First-principles data

triclinic AlY₃La₄O₁₂ (P1̄) (+1.2% (100) biaxial strain) was studied in GW (G0W0 from HSE06) (remark: doubtful: the run may have ended in a false, metastable or unconverged electronic or spin state), where its calculated minimum direct band gap equals 6.751 eV.
Within r2SCAN, triclinic Zn₂Ag₃CuSi₂S₈ (P1) is found to have a calculated minimum direct band gap of 1.694 eV.
Within HSE06, rhombohedral Al₄GaP₄As (R3m) is found to have a calculated minimum direct band gap of 2.762 eV.
Within HSEsol, C2H6N10O2 (P-1) is found to have a calculated minimum direct band gap of 4.718 eV.
Within HSEsol, orthorhombic MgPb₂GeS₄ (Pmm2) is found to have a calculated minimum direct band gap of 0.427 eV.
K6AsBi (P-6m2) (+0.5% biaxial strain in the (10-10) plane) was studied in HSE06, where its calculated minimum direct band gap equals 0.519 eV, its elastic strain energy equals 0.114 meV atom⁻¹ and its average in-plane normal stress (+ tensile, − compressive) equals 0.121 GPa.
monoclinic HfAg₂S₂Se (C2/m) (-2% uniaxial strain parallel to [010]) was studied in r2SCAN, where its calculated minimum direct band gap equals 1.352 eV.
Within HSE06, tetragonal AlB₄N₅ (I4̄) (uniaxial [001] strain of +3%, laterally clamped) is found to have a calculated minimum direct band gap of 5.758 eV, a m_h* (harmonic average over directions) of 0.567 m_e, an elastic strain energy of 11.65 meV atom⁻¹ and a σ_uniaxial (tensile > 0) of 19.02 GPa.
In2AlP2As (P3m1) was studied in HSE06, where its calculated minimum direct band gap equals 1.387 eV and its median of the optical transition energies equals 4.882 eV.
high-pressure clinoenstatite (MgSiO3) (C2/c) (+2% biaxial strain in the (100) plane) was studied in DD-RSH-CAM, where its calculated minimum direct band gap equals 8.953 eV and its median of the optical transition energies equals 17.16 eV. Experimentally, unstrained MgSiO3 (enstatite, Pbca) has a band gap of 8.8 eV (300 K, normal-incidence specular reflectance).
Within r2SCAN, tetragonal Al₃Cu₃SiSe₈ (P4̄) is found to have a calculated minimum direct band gap of 1.782 eV.
orthorhombic ZrSrO₃ (Cmcm) (pressurized to 7.5 GPa) was studied in HSE06, where its calculated minimum direct band gap equals 5.246 eV.
monoclinic AgYSe₂ (C2/m) (-3% (100) biaxial strain) was studied in SCAN+rVV10, where its calculated minimum direct band gap equals 1.802 eV.
Within N12-SX, LiScZr2O6 (R3) is found to have a calculated minimum direct band gap of 6.258 eV.
Within PBE0, tetragonal SnZn₂Te₄ (I4̄2m) is found to have a calculated minimum direct band gap of 2.131 eV.
Within rVV10, monoclinic CH₅NO₂ (Pc) (pressurized to 1 GPa) is found to have a calculated minimum direct band gap of 4.398 eV.